α-cristobalite SiO2(101) surface with 4.9 OCH3 groups per nm², B atom (in BCl2; bonded to 2 Cl, and to O of the surface) of reacted BCl3 (split into BCl2 (on O) and CH3Cl (with CH3 from the slab, with no bond to the surface)), θ = 0.61 nm⁻²
functional: HSE06 ΔSCF on r2SCAN+rVV10 geometries
remark: not checked against measurements; other products may be lower
B 1s binding energy shift relative to B bonded to 3 Cl in gas-phase BCl3: -1.85 eV

wurtzite BeO [P63mc], B on Be's site next to F on O's site, charge 0, atom: B with 3 O at 1.45 to 1.62 Å and 2 Be at 1.88 to 1.97 Å, part of the defect
functional: PBEsol ΔSCF on r2SCAN geometries
remark: such values missed their lab check, which had only other elements
B 1s binding energy minus that of boron substituting for beryllium in charge state +1: -3.99 eV